Simulation summary

polar orthorhombic (Pca21) HfO2 with Y on 6.25% of the cation sites and Nb on 6.25% of the cation sites, (001) film at +2% biaxial strain, one quasi-random Hf28Y2Nb2O64 cell, uniform polarization reversal with the polar and spacer layers swapping roles | r2SCAN+rVV10 | transition-state volume per cation 34.54 Å3 | calculated VBM–CBM gap (at the transition state) 3.65 eV
addition reaction Nb((CH$_{3}$)$_{3}$CN)(N(CH$_{3}$)$_{2}$)3 + SiH$_{2}$Cl$_{2}$ → Nb(SiH$_{2}$ClNC(CH$_{3}$)$_{3}$)(N(CH$_{3}$)$_{2}$)3Cl in the gas phase | transition-state theory with Eckart tunneling on PW6B95-D3(BJ)//ωB97X-D3(BJ) (remark: not checked against measurements; a far lower saddle may exist; overstated, as the saddle lies below the reactants; may be far slower at low pressure) | log10 of the bimolecular rate constant in cm³/(molecule·s) at 100 °C (high-pressure limit) -14.4 | log10 of the bimolecular rate constant in cm³/(molecule·s) at 200 °C (high-pressure limit) -14.8 | log10 of the bimolecular rate constant in cm³/(molecule·s) at 300 °C (high-pressure limit) -15.0 | log10 of the bimolecular rate constant in cm³/(molecule·s) at 400 °C (high-pressure limit) -15.1
short-circuited metal-insulator-metal stack (metal: Mo(110), insulator: wurtzite Al$_{0.67}$Sc$_{0.33}$N(0001)), 8 cation planes thick, ordered alloy with zigzag chains of the rarer cation, bcc Mo strained to fit the film, single domain, with 1/3 O added for each outermost cation at its top interface, polarized away from the top interface, at the interface that the polarization points toward | r2SCAN+rVV10 (remark: not checked against measurements; an interface reacted) | number of contacts from film N to electrode Mo, normalized by interface area 1.2 per nm² | minimum distance between N in the film and Mo in the electrode 2.63 Å | mean contact distance d(N_film–Mo_electrode) 2.63 Å | number of contacts from film Al to electrode Mo, normalized by interface area 16.9 per nm² | minimum distance between Al in the film and Mo in the electrode 2.74 Å | mean contact distance d(Al_film–Mo_electrode) 2.96 Å
amorphous InGaZnO$_{4}$ with 6.9 OH/nm², band of the bend of OH bonded to Ga (mixed with the bend of OH bonded to two Zn; one mode per cell) at the reacting site before the step O-SiH3* + H2O → O-SiH2(OH)* + H2 (earlier: SiH3(NiPr2) binds at O-H and loses NiPr2 as HNiPr2), lateral cell size 1.2 nm² | r2SCAN+rVV10 (remark: one small patch, and a learned potential made the glass) | band composition (share of the assigned motion) 60 %
reaction H2* + Cl* → HCl* + H* on Al-terminated Al3Ta(110) precovered with 8.6 Cl per nm², simulation cell of 1.4 nm² in the surface plane | harmonic transition-state theory on r2SCAN+rVV10//rev-vdW-DF2 (remark: the same calculation in rev-vdW-DF2 missed its lab check on clean surfaces' barriers; the surface itself rearranges; the layer rearranges into a lower form than its reference; the layer has a lower arrangement that the search missed; may include a further rebuilding of the surface) | log10 of the reverse rate coefficient in s⁻¹ per surface site at 300 °C, for unit coverages of the reacting species -2.6
rutile SnO2 (space group P42/mnm), Al on Sn's site next to In on Sn's site, in its lowest form at each charge | hybrid DFT (HSE06) (remark: not checked against measurements) | charge-state -1 relaxation volume, Fermi level pinned to the valence band edge -2.4 Å3 | relaxation volume at charge -1, Fermi level at the bottom of the conduction band -11.2 Å3
Al2 Au1 (space group Fm$\bar{3}$m, cubic), free-standing 0.47 nm diameter [110] nanowire, 4-atom Al$_{3}$Au repeat unit | PBEsol on rescaled r2SCAN geometries (remark: partly reconstructed from the ideal cut) | g(E$_{F}$), electronic density of states per atom at the Fermi level 0.464 states/(eV atom)
Al3 Ru2 (space group I4/mmm, tetragonal), Ni diffusion by exchange with a vacancy, substituting for Ru, as a complex with a vacant Ru site | optB86b-vdW on r2SCAN geometries (remark: not checked against measurements; an upper bound; activation energies built on it missed their lab check) | E$_{m}$ in the (001) plane 3.17 eV | upper bound on the migration barrier for three-dimensional diffusion 5.83 eV | peak energy of the highest impurity–vacancy exchange step, measured from the most strongly bound impurity–vacancy pair 2.48 eV
monoclinic ZrO$_{2}$, C in an interstitial position, M$_{tot}$ = 0 μ_B at q = +2, M$_{tot}$ = 1 μ_B at q = +1 | HISS + one-dimensional multiphonon theory with HSE06 coupling (remark: one charge is never the lowest (negative U); the host also self-traps holes; depends on where the coupling is taken; such values missed their lab check badly, and real capture can be far faster) | direct multiphonon hole capture cross-section at 300 K, charge state +1 1.1e-24 cm²
Al1 Ni1 (space group Pm$\bar{3}$m, cubic), relaxed [100] tensile loading at a fixed hydrostatic pressure of −2 GPa, stress and strain measured from equilibrium at that pressure | DFT (r2SCAN) (remark: past the first instability in r2SCAN) | ε$_{trans}$ (⊥ load, ⊥ [010]) at ε$_{axial}$ = +55% -11.2 % | ε$_{trans}$ (⊥ load, ⊥ [010]) at ε$_{axial}$ = +57.5% -11.2 % | ε$_{trans}$ (⊥ load, ⊥ [010]) at ε$_{axial}$ = +60% -11.3 % | ε$_{trans}$ (⊥ load, ⊥ [010]) at ε$_{axial}$ = +62.5% -11.4 % | ε$_{trans}$ (⊥ load, ⊥ [010]) at ε$_{axial}$ = +65% -11.5 % | ε$_{trans}$ (⊥ load, ⊥ [010]) at ε$_{axial}$ = +67.5% -11.5 %
gas-phase ligand exchange between SiCl$_{2}$(CH$_{2}$CH$_{3}$)$_{2}$ and Zn(C$_{2}$H$_{5}$)$_{2}$ to form SiCl(CH$_{2}$CH$_{3}$)$_{3}$ and Zn(C$_{2}$H$_{5}$)Cl | ωB97X-D3(BJ) | entropy of activation at 298 K with respect to the free reactants (singlet channel, 1 bar standard state) -197.1 J/(mol K) | zero-point energy of the singlet transition state relative to the separated reactants 4.6 kJ mol⁻¹
amorphous In-Ga oxide (In:Ga = 1:5), O atom (bonded to 3 Ga; 2.61 Å from the defect) at interstitial H (charge +1; as a hydroxyl; nearest metals Ga at 2.3 Å, In at 2.6 Å, Ga at 2.7 Å, In at 2.9 Å and In at 2.9 Å) | DFT (r2SCAN) (remark: not checked against measurements; a learned potential made the glass; without the cell's charged background, about 0.2 eV higher per unit of positive charge; with the core hole its sign may differ) | initial-state contribution to the O 1s binding energy shift from the average over O atoms in the defect-free film 0.51 eV | initial-state contribution to the O 1s binding energy shift, referenced to the same atom with no defect present 0.05 eV
4H-SiC, substitutional K on the C site, 4H polytype, hexagonal carbon site, q = +1, 2 unpaired spins, without phonon-carrier scattering, defect density 1e20 cm⁻³ | HSE06 (partly with r2SCAN force constants) + T-matrix and Boltzmann transport (remark: the same calculation in r2SCAN missed its lab check on dopants that give free carriers; the defect's scattering is probably a little low; leaves out scattering by the defect's spin or reorientation; from a small supercell, whose images affect the defect strongly) | mean defect scattering rate of 2 THz phonons 0.67 ns⁻¹ | mean defect scattering rate of 3 THz phonons 9.5 ns⁻¹ | mean defect scattering rate of 4 THz phonons 530 ns⁻¹ | mean defect scattering rate of 6 THz phonons 45 ns⁻¹ | mean defect scattering rate of 8 THz phonons 110 ns⁻¹ | mean defect scattering rate of 12 THz phonons 160 ns⁻¹
amorphous Ga-Zn oxide (Ga:Zn = 5:1), O atom (bonded to 3 Ga at 1.86 to 1.99 Å), defect-free, quenched sample 6 | HSE06 on r2SCAN geometries (remark: such values missed their lab check; a learned potential made the glass) | ¹⁷O quadrupole coupling constant (C_Q) 6.35 MHz
Si (space group Fd$\bar{3}$m, cubic), Nb on Si's site at the 30° Shockley partial, Burgers vector 1/6⟨112⟩, line along ⟨110⟩, glide plane (111), core structure: glide set, with its core atoms paired along the line, one defect per 15.4 Å of line | HSE06 on r2SCAN geometries (remark: not checked against measurements) | thermodynamically stable defect charge state at the core, midgap Fermi level 0.00 e | lowest-formation-energy charge state in the bulk crystal, E$_{F}$ at midgap 0.00 e | charge transition level ε(+1/0) at the dislocation core, relative to the bulk VBM 0.55 eV | charge transition level ε(0/-1) at the dislocation core, relative to the bulk VBM 1.06 eV | (+1/0) transition level above the bulk valence band maximum for the defect in bulk material 0.40 eV | (0/-1) transition level above the bulk valence band maximum for the defect in bulk material 0.66 eV
hydrogen interstitial defect in a-In-Sn-O, In/Sn = 9/1, 153-atom cell, configuration 1 | HISS (remark: a learned potential made the glass; not checked against measurements) | conduction band minimum minus the (+1/-1) transition level from the lowest formation energy over sites in each charge state (only the hydride included for -1) -1.34 eV | E$_{c}$ − E(+1/-1), lowest-energy site for each charge state -0.96 eV
monoclinic HfO2 (space group P21/c), N on O's site next to S on O's site, charge 0, spin 1/2, on the O site with 4 Hf at a mean 2.20 Å and the O site with 3 Hf at a mean 2.08 Å, about C1 symmetry | hybrid DFT (HSE06) (remark: this charge is never the stable one) | total spin-up minus spin-down population of the Hf atoms 0.04 electrons | total spin-up minus spin-down population of the N atoms 0.45 electrons | total spin-up minus spin-down population of the O atoms 0.13 electrons | total spin-up minus spin-down population of the S atoms 0.38 electrons
the gas-phase abstraction Cu(P(CH3)3)Cp + CH3 → Cu(P(CH2)(CH3)2)Cp + CH4 | ωB97X-D3(BJ) | entropy of reaction at 298 K and 1 bar 6.1 J/(mol K) | zero-point energy correction to the reaction enthalpy 2.8 kJ mol⁻¹
TiO$_{2}$ etching by aqueous HF$_{2}$⁻ plus NH$_{4}$⁺ (cluster Ti(OH)$_{3}$-OTi(OH)$_{3}$, Ti-O bond broken), 1 M pre-complexed etchant, +3 explicit H2O, new metal-ligand bond forms first | ωB97M-V/SMD//B3LYP-D4 (remark: this method missed its lab check; the change with temperature is unreliable; B3LYP-D4 and ωB97M-V disagree, so the saddle may be misplaced; the metal has fewer neighbors than in many solids, so may react far more easily than its film; the metal may hold too few waters; ωB97M-V's barriers on metals are below measured ones; forms with a further bridge, which can be much lower, were left out) | Gibbs free energy barrier at 80 °C (largest rise from the reactants or any preceding minimum) 60.3 kJ mol⁻¹ | log10 of the Eyring rate constant per bond (s⁻¹) at 80 °C and 1 M preassociated etchant 3.9
otherwise uncovered (10$\bar{1}$0) surface of AlN, reaction H2O(g) + Cl* → OH* + HCl(g) (exchange with a surface group; the molecule's H atom bonds to the surface group's Cl atom, and the rest of the molecule stays on the surface) at a surface Al atom, H* on an N next to the site, 1.23 nm² cell | r2SCAN+rVV10 (remark: the saddle may be that of another motion) | transition-state interatomic distance of the H–Cl bond made in the reaction 1.30 Å | d(O–H) at the TS (bond cleaved) 2.30 Å | d(Al–Cl) at the TS (bond cleaved) 3.48 Å | lower bound on the imaginary frequency of the transition state 59 cm⁻¹
bilayer of α-In$_{2}$Se$_{3}$-type In$_{2}$S$_{3}$, top layer fourfold side down and bottom layer fourfold side up, sliding from AcBbA BcCaB to AcBbA CaAbC stacking, P$_{⊥}$ = 2 GPa, sites bottom → top, anions uppercase | rev-vdW-DF2 (remark: not checked against measurements; a layer's own planes slip at some shifts, so it may keep its form only by symmetry) | fixed lattice constant (a = a$_{monolayer}$) 3.891 Å | change in the electrostatic potential step (top vacuum minus bottom vacuum) -32.0 mV | switchable P_2D (half the absolute change in vertical dipole per area) 0.142 pC/m
Al2 Pt1 (space group Fm$\bar{3}$m, cubic), Cd diffusion by exchange with a vacancy, substitutional on the Al site, paired with an Al vacancy, chemical potentials limited by the elemental phases or spontaneous vacancy formation, competing compounds neglected | PBEsol on r2SCAN geometries (remark: the same calculation in r2SCAN missed its lab check; diffusion in real samples may be far faster) | E$_{a}$ for diffusion, equilibrium c$_{v}$, Pt-rich 2.00 eV | E$_{a}$ for diffusion, equilibrium c$_{v}$, Al-rich 3.30 eV
amorphous Ga$_{2}$O$_{3}$ (a-Ga$_{2}$O$_{3}$), O atom (bonded to 3 Ga; 2.79 Å from the defect) at an O vacancy (charge +2; the missing O was bonded to 3 Ga; nearest metals Ga at 1.9 Å, Ga at 2.2 Å, Ga at 2.9 Å, Ga at 3.0 Å and Ga at 3.2 Å) | DFT (r2SCAN) (remark: not checked against measurements; a learned potential made the glass; includes a lasting rearrangement of the glass; without the cell's charged background, about 0.2 eV higher per unit of positive charge; with the core hole its sign may differ) | initial-state contribution to the O 1s binding energy shift from the average over O atoms in the defect-free film 0.20 eV | initial-state contribution to the O 1s binding energy shift, referenced to the same atom with no defect present -0.09 eV
alpha-cristobalite SiO$_{2}$ (101) surface carrying 4.9 × 10¹⁴ single silanols/cm², band of the scissor of SiH2 bonded to Cl and O (one mode per cell) at the reacting site after the step O-SiMe3* + SiH2Cl2 → O-SiH2Cl* + SiMe3Cl (earlier: SiMe3(NMe2) binds at O-H and loses NMe2 as HNMe2), lateral cell size 1.6 nm² | DFT-PBEsol (remark: such values missed their lab check in r2SCAN+rVV10; the product may have lower forms) | harmonic vibrational wavenumber ν̃ 928 cm⁻¹